formula  space group  case  theory  remark  result
bare Ru(0001)  -  N atom (bonded to H and 2 C, and to Ru of the surface) of intact adsorbed imidazole, coverage 0.99 per nm²  r²SCAN ΔSCF on r²SCAN+rVV10 geometries  not checked against measurements  core-level N 1s binding-energy shift (relative to N bonded to H and 2 C in gaseous imidazole, after adding the adsorbate-free surface's work function) -1.51 eV; initial-state part of the N 1s shift (relative to N bonded to H and 2 C in gaseous imidazole, after adding the adsorbate-free surface's work function) 1.67 eV; final-state (screening) part of the N 1s shift (relative to N bonded to H and 2 C in gaseous imidazole, after adding the adsorbate-free surface's work function) -3.18 eV
beta-Si3N4  -  Al_Si–O_i complex, charge -1, atom: N with 1 O at 1.51 Å, 2 Si at 1.74 Å and 1 Al at 1.95 Å, 1.5 Å from the defect  r²SCAN ΔSCF  such values missed their lab check  N 1s XPS chemical shift vs. the equivalent site in the defect-free crystal 1.13 eV; N 1s core-level binding energy shift relative to the average over N sites in the perfect crystal 1.23 eV; initial-state term of ΔEB(N 1s) (defective minus perfect crystal, same site) 1.13 eV; core-hole screening component of the nitrogen 1s XPS chemical shift vs. the same crystallographic site in the defect-free crystal 0.00 eV
α-cristobalite SiO2(101) with 4.9 single silanols per nm²  -  N atom (in C5H15N2Si; bonded to 2 C and Si) of the adsorbed product of the step O-H* + SiMe2(NMe2)2 → O-SiMe(NMe2)2* + CH4, coverage 0.61 per nm²  HSE06 ΔSCF on r²SCAN+rVV10 geometries  not checked against measurements; the product may have lower forms  N 1s XPS chemical shift vs. N bonded to 2 C and one Si in gas-phase BDMADMS 0.35 eV
clean AlN(10-10) slab  -  N atom (in C4H12NSi; bonded to 2 C and Si, and to Al of the surface) of reacted SiMe3(NMe2) (split into C4H12NSi (on Al and N) and CH3 (on Al)), adsorbed at a surface density of 1.08 × 10¹⁴ per cm²  HSE06 ΔSCF on r²SCAN+rVV10 geometries  not checked against measurements; other products may be lower  shift in nitrogen 1s binding energy from its value for N bonded to 2 C and one Si in N,N-dimethyltrimethylsilylamine vapour 1.04 eV
GaN  -  As_Ga, charge 0, atom: N with 1 As at 1.93 Å and 3 Ga at 1.96 to 2.00 Å, 1.9 Å from the defect  PBEsol ΔSCF on r²SCAN geometries  such values missed their lab check  N 1s BE shift vs. pristine crystal 0.39 eV
OH-terminated m-HfO2(-111) (terminal OH: 2.3 nm⁻², bridging OH: 2.3 nm⁻²)  -  N atom (bonded to 2 C) of intact adsorbed 1,2,4-triazole, adsorbed at a surface density of 0.76 × 10¹⁴ per cm²  HSE06 ΔSCF on r²SCAN+rVV10 geometries  not checked against measurements  core-level N 1s binding-energy shift (relative to N bonded to 2 C in gaseous triazole) -0.60 eV
amorphous Al2O3 with 7.2 OH groups/nm²  -  N atom (in C8H25MoN4; bonded to 2 C and Mo; one of 2 alike) of reacted Mo(NMe2)4 (turned into C8H25MoN4 (with H from the slab, on O)), adsorbed at a surface density of 0.90 × 10¹⁴ per cm²  HSE06 ΔSCF on r²SCAN+rVV10 geometries  not checked against measurements; one small patch, and a learned potential made the glass; the surface is metastable, as it has a lower form; other products may be lower  core-level N 1s binding-energy shift (relative to N bonded to 2 C and Mo in gaseous Mo(NMe2)4) 0.84 eV
O-covered Mo(110) (0.50 ML, threefold sites, 2×1)  -  N atom (in C6H18N3Ti; bonded to 2 C and Ti; one of 2 alike) of the adsorbed product of the step Ti(NMe2)4 → Ti(NMe2)3* + NMe2*, adsorbed at a surface density of 0.89 × 10¹⁴ per cm²  PBEsol ΔSCF on r²SCAN+rVV10 geometries  not checked against measurements; the product may have lower forms  Fermi-referenced N 1s BE plus the adsorbate-free surface's work function, minus the 1s BE of nitrogen bonded to 2 C and Ti in gas-phase TDMAT 0.12 eV
diamond cubic Si  Fd-3m  C on Si's site next to interstitial N, charge -1, atom: N with 2 Si at 1.63 to 1.65 Å, part of the defect  PBEsol ΔSCF on r²SCAN geometries  such values missed their lab check; one k-point can split like atoms by about 0.3 eV  ΔEB(N 1s) relative to N_Si (q = -1) -2.11 eV
amorphous InGaZnO4 with 6.9 OH groups/nm²  -  N atom (in a molecule with no bond to the surface; bonded to 2 C and Si; accepting an H bond from O) of intact adsorbed SiMe3(NMe2), adsorbed at a surface density of 0.86 × 10¹⁴ per cm²  PBEsol ΔSCF on r²SCAN+rVV10 geometries  not checked against measurements; one small patch, and a learned potential made the glass; the surface is metastable, as it has a lower form  shift in nitrogen 1s binding energy from its value for N bonded to 2 C and one Si in N,N-dimethyltrimethylsilylamine vapour -0.16 eV